Simulation summary

PBEsol run on α-WSnO4, +2% biaxial strain in the (100) plane, other dimensions held finished: mean distance to the nearest neighbour = 1.917 Å, shortest distance from Sn to its first shell of neighbours = 2.208 Å, longest distance from Sn to its first shell of neighbours = 2.361 Å
PBE run on In2O3 [C2/m] (remark: doubtful) finished: mean distance to the nearest neighbour = 2.088 Å, lattice constant a = 13.31 Å, lattice constant b = 3.425 Å, lattice constant c = 6.548 Å, β of the conventional cell = 104.5 °, mean distance from the In site to its first shell of neighbours = 2.160 Å
PBEsol run on Hg2CuTi-type Mn2CoGe, +1% uniaxial strain along [001], other dimensions held (remark: doubtful) finished: mean distance to the nearest neighbour = 2.454 Å, shortest distance from Co to its first shell of neighbours = 2.454 Å, longest distance from Co to its first shell of neighbours = 2.454 Å
PBE+D3(BJ) run on ZnGeO3 [R3m], on the lattice of ZnSiO3 finished: mean distance to the nearest neighbour = 1.889 Å, mean distance from the Ge site to its 6 nearest neighbours = 1.942 Å
PBE run on LaAgTa2O7 [I-4m2], +2% uniaxial strain along [110], other dimensions held finished: mean distance to the nearest neighbour = 2.061 Å, shortest distance from O to its first shell of neighbours = 1.813 Å, longest distance from O to its first shell of neighbours = 2.240 Å
PBEsol run on Hf2Pt2Se3S5, sheet, +0.75% biaxial strain in its plane finished: mean distance to the nearest neighbour = 2.477 Å, height between the outermost atoms = 3.128 Å, shortest distance from Se to its first shell of neighbours = 2.472 Å, longest distance from Se to its first shell of neighbours = 2.670 Å
r2SCAN run on Ru3Co [Pmm2], on the lattice of Ru3Rh finished: mean distance to the nearest neighbour = 2.635 Å, mean distance from the Co site to its 12 nearest neighbours = 2.671 Å
PBEsol run on SnGeSi [C2/m], +1% biaxial strain in the (001) plane, other dimensions held finished: mean distance to the nearest neighbour = 2.479 Å, shortest distance from Si to its first shell of neighbours = 2.365 Å, longest distance from Si to its first shell of neighbours = 2.601 Å
PBEsol run on MnCdC2O6 [R-3], on the lattice of MnFeC2O6 finished: mean distance to the nearest neighbour = 1.453 Å, mean distance from the Cd site to its 6 nearest neighbours = 2.217 Å
rVV10 run on WZrSe2Te2 [P3m1], on the lattice of WMoSe2Te2 finished: mean distance to the nearest neighbour = 2.695 Å, mean distance from the Zr site to its 6 nearest neighbours = 2.802 Å
PBE run on 3C-GaP, on the lattice of AlP finished: mean distance to the nearest neighbour = 2.384 Å, mean distance from the Ga site to its 4 nearest neighbours = 2.384 Å
PBEsol run on CoAg [P4/mmm], on the lattice of CoPt finished: mean distance to the nearest neighbour = 2.628 Å, mean distance from the Ag site to its 12 nearest neighbours = 2.638 Å